Formula & Case & Method & Remark & Transition-state destabilization relative to the clean surface, both energies referenced to the gas (positive = less stable) [eV] \\
\hline
the reaction Ru(EtCp)(dmpd)* + O* → Ru(dmpd)* + cyclo[C(CH2CH3)(O)CHCHCHCH]* on Ru(0001) precovered with 5.0 O per nm² & 1.59 nm² cell, dmpd: 2,4-dimethylpentadienyl & RPBE//rev-vdW-DF2 & a lower path, on which other bonds change too, may exist; DFT didn't follow the whole path; the clean surface's cell may differ in width; the clean surface's value is doubtful; it binds differently on the clean surface & -0.61 \\